Rh9IrTi2 (P4/mmm, #123), neutral Ti vacancy, 48-atom cell
functional: r2SCAN
DOS near EF (about ±0.4 eV): 0.914 states/eV per atom

TiMo2GaC2 (P63/mmc)
functional: HISS
DOS near EF (about ±0.4 eV): 0.329 states/eV per atom

Mn2FeGaN (P4/mmm)
functional: rMS-RPBEl
DOS near EF (about ±0.4 eV): 0.478 states/eV per atom
near-EF spin polarization: 10.58 %
highest spin moment of any atom: 1.320 Bohr magnetons

Ni2Mo3W3 (P4mm, #99), neutral Ni vacancy (next to 8 Mo and 4 W), 32-atom cell
functional: PBEsol
DOS near EF (about ±0.4 eV): 0.873 states/eV per atom

Ni3TiCa2As4 (C222, #21), Sn-on-As substitution (site 2 of 3), 1 in 12
functional: r2SCAN
DOS near EF (about ±0.4 eV): 0.454 states/eV per atom

Ga2Pd4ScMg (R-3m, #166), neutral Sc-on-Pd antisite (next to 4 Ga, 3 Mg and 1 Sc), 32-atom cell
functional: PBEsol
DOS near EF (about ±0.4 eV): 0.488 states/eV per atom

FeTaGe (P-62m, #189), Al-on-Ge substitution (next to 6 Fe and 3 Ta), 16.7% Al
functional: r2SCAN
remark: doubtful: the cells may be in different spin or electronic states, so their differences needn't come from the stated change
DOS near EF (about ±0.4 eV): 0.475 states/eV per atom
net spin magnetisation per cell: 9.485 Bohr magnetons

Ga3In4Sr (P4/mmm, #123)
functional: HISS
DOS near EF (about ±0.4 eV): 0.274 states/eV per atom